Calculated properties

| Crystal | Space group | Case | Functional | Result |
|---|---|---|---|---|
| Au4Ga3Sb3 | P3m1 | - | r²SCAN | unit-cell edge length a 4.416 Å; lattice constant c 13.10 Å |
| TaRh2Al(100) slab | I4/mmm, no. 139 | 8.1 Å film | GGA-PBEsol | WF 4.67 eV |
| ordered SrHf0.75Ti0.25O3 | P-1, no. 2 | fluorine substituting for oxygen (site 5 of 6), 1 in 24 | HSE | theoretical widest gap in the density of states around EF 4.353 eV; theoretical energy separation between the highest filled and lowest empty states 0.000 eV |
| Hf5Sn4 | P63/mcm, no. 193 | - | r²SCAN | D(E) averaged from about 0.4 eV below to about 0.4 eV above EF 0.482 states/eV per atom |